Computed values

We ran ωB97M-V/SMD//B3LYP-D4 on the aqueous cleavage of the Sc-N bond of Sc(OH)2(H2O)-NHSc(OH)2(H2O) (a cluster model of ScN) by H2O2 (keeping its O-O bond) (3 further explicit waters, etchant at 1 mol/L, a path on which the metal first binds the new group) (remark: this method missed its lab check; includes the metal's uptake of water; the metal may hold too few waters; forms with a further bridge, which can be much lower, were left out) and found that its Gibbs energy of the reactant complex relative to the separated reactants (25 °C) is -46.1 kJ/mol, its Gibbs energy of the first transition state relative to the separated reactants (Sc-O forms, 25 °C) is -40.7 kJ/mol, its Gibbs energy of the first intermediate relative to the separated reactants (with the bond whole and a new group other than water on the metal, 25 °C) is -61.2 kJ/mol, its Gibbs energy of the second transition state relative to the separated reactants (H transfer, 25 °C) is -57.8 kJ/mol, its Gibbs energy of the second intermediate relative to the separated reactants (with the bond whole and a new group other than water on the metal, 25 °C) is -71.0 kJ/mol and its Gibbs energy of the third transition state relative to the separated reactants (Sc-N breaks and H transfer, 25 °C) is -12.4 kJ/mol.

When the loss of one H atom from adsorbed CH2OH to the Ru(10-15) surface, leaving HCHO* and H* is calculated with optB88-vdW//rev-vdW-DF2 (remark: the same calculation in rev-vdW-DF2 missed its lab check), the activation barrier from the adsorbed reactant is 0.62 eV.

When an isolated pair of neutral C and Tc atoms (lowest electronic state found, positive if the Tc end is positive) is calculated with scalar-relativistic r2SCAN, the dipole moment (0.45 Å apart) is -0.72 D, the dipole moment (0.5 Å apart) is -1.12 D, the dipole moment (0.6 Å apart) is -1.57 D, the dipole moment (0.7 Å apart) is -1.46 D, the dipole moment (0.8 Å apart) is 1.15 D and the dipole moment (0.9 Å apart) is 1.84 D.

We ran HISS on Si on Zr's site in monoclinic ZrO2 (space group P21/c) (net spin 0 μB at charge 0 and 1 μB at charge -1, in a metastable form at charge -1) (remark: the host also self-traps holes; such values missed their lab check) and found that its vertical emission energy if radiative (hole capture at charge -1) is 4.94 eV.

When an O atom (bonded to 3 Zn; 1.88 Å from the defect) at interstitial H (charge -1; as a hydroxyl; nearest metals Zn at 2.6 Å, Zn at 2.6 Å, Zn at 2.6 Å, Zn at 2.7 Å and Zn at 2.7 Å) in amorphous Ga-Zn oxide (Ga:Zn = 2:1) is calculated with LAK on r2SCAN geometries (remark: such values missed their lab check; a learned potential made the glass; metals trap two of the electrons, and in HSE06 such forms are almost never as stable as charge +1; includes a lasting rearrangement of the glass), the quadrupole coupling C_Q of ¹⁷O is 2.01 MHz.

When Nd/F co-substituted anatase TiO2 with 1 Nd on the Ti sublattice and 1 F on the O sublattice per 8 f.u. (lowest arrangement found, stress-free, space group Cm, the ideal anatase cell's axes a ≤ b) is calculated with DFT-PBEsol (remark: not checked against measurements; includes local shifts around the defects), the mean polar displacement of Ti along a is 0.027 Å, the mean polar displacement of Ti along b is 0.000 Å and the mean polar displacement of Ti along c is 0.063 Å.

We ran scalar-relativistic r2SCAN on an isolated pair of neutral Si and Rb atoms (lowest electronic state found, spin-unrestricted) and found that its expectation value of S² (1.8 Å apart) is 0.77, its expectation value of S² (2 Å apart) is 0.77, its expectation value of S² (2.2 Å apart) is 3.75, its expectation value of S² (2.4 Å apart) is 3.75 and its expectation value of S² (2.6 Å apart) is 3.75.

When hafnium incorporated at one Si lattice site 1.9 Å beneath the TaSi2(10-12) surface (Si-terminated) is calculated with rev-vdW-DF2 (remark: this method missed its lab check on pure metals), the substitution energy (Hf taken from solid Hf, Si returned to solid Si) is 1.71 eV and the segregation energy (from the like site 4.2 Å deep, negative if this site is favored) is 0.18 eV.

We ran r2SCAN+rVV10 on r2SCAN geometries on an Al atom inserted into amorphous ZnSnO3 (charge +3, Fermi level at mid-gap, mean over cells' lowest sites) (remark: not checked against measurements; a learned potential made the glass) and found that its solution energy (against bulk Al) is -6.62 eV and its solution energy (against a free Al atom) is -10.36 eV.

When OH adsorbed on F-terminated Si(100)-(2×1) with one F per dimer atom (coverage 0.85 per nm², intact) is calculated with r2SCAN+rVV10 (remark: at best metastable, as a reacted form is lower in r2SCAN+rVV10; a bond of the surface opens), the net Bader charge on the adsorbate is -0.82 e, the vacuum level shift on adsorption is -0.44 eV and the magnitude of the adsorbate's Hirshfeld spin moment is 0.00 μB.

We ran rev-vdW-DF2 on a 3-layer stack of α-In2Se3 (fourfold side down) in AbBcA BaAcB AbBcA stacking (sites lettered from the bottom, anions in capitals) (remark: not checked against measurements; rough, as the gap is nearly or fully closed) and found that its valence band maximum relative to the vacuum above is -6.482 eV and its conduction band minimum relative to the vacuum above is -6.564 eV.

When the gas-phase electron-impact dissociative ionization e + Hf(NH2)3 → Hf(NH2)2⁺ + NH2 + 2e is calculated with PBE0-D3(BJ)//ωB97X-D3(BJ) (remark: not checked against measurements), the thermochemical threshold energy at 0 K is 10.49 eV.

We ran LC-ωPBE-D3(BJ)/SMD//B3LYP-D4 with no outer waters on the aqueous conversion of [Si(C6H6O7)(OH)3]⁻ (trigonal bipyramidal, singlet, ligand bound by 1 alcohol O and 1 carboxyl O, protonated at carboxyl O ×2) to [Si(C6H5O7)(OH)2]⁻ (tetrahedral, singlet, ligand bound by 1 alcohol O and 1 carboxyl O, protonated at carboxyl O) (balanced by liquid water; ligand, in any protonation state: citrate) (remark: not checked against measurements) and found that its standard Gibbs energy change at 25 °C is 2.4 kJ/mol.

We ran scalar-relativistic r2SCAN on an isolated pair of neutral Zr and Au atoms (lowest electronic state found, classical scattering by the repulsive part of the potential, Au striking Zr at rest, by laboratory energy) (remark: not checked against measurements) and found that its nuclear stopping cross section (at 316 eV) is 703 eV Å², its nuclear stopping cross section (at 948 eV) is 1390 eV Å², its nuclear stopping cross section (at 3159 eV) is 2730 eV Å² and its nuclear stopping cross section (at 9477 eV) is 4540 eV Å².

We ran HSE06-D3(BJ)//r2SCAN+rVV10 on the reaction In (adatom) + Al (top layer) → In (top layer) + Al (adatom) (an adatom's exchange into the top layer) on adsorbate-free AlN(11-20) (1.07 nm² cell) (remark: not checked against measurements) and found that its activation barrier (from an intermediate) is 3.44 eV and its reverse barrier (from an intermediate) is 0.27 eV.

When scandium at the Σ5 (310)[001] symmetric tilt grain boundary in fcc copper (one solute atom per 0.81 nm²) is calculated with DFT-PBEsol (remark: only its sign in r2SCAN was checked against measurements), the Rice-Wang change in the work of separation per solute atom (negative if embrittling) (solute at its most stable site on either fracture surface) is 0.73 eV.